First-principles data

HSE06 predicts that interstitial O near the SiO2/4H-SiC interfaces on both polar faces (0.4 Å into the amorphous SiO2 from interface 2, the C face, (000-1), of 4H-SiC against SiO2, bonded to 1 C + 1 Si at charge +1, bonded to 3 Si at charge -2) (remark: one site in one model; one charge is only metastable; this method missed its lab check; includes rebonding) has a Franck–Condon level for -1 → 0 above the valence band top of 4H-SiC of 0.76 eV, a structural relaxation energy after vertical charging, q = -1 to q = 0 of 2.99 eV and a mass-weighted atomic displacement on charge capture or emission, ΔQ (0/-1) of 7.4 amu^½ Å.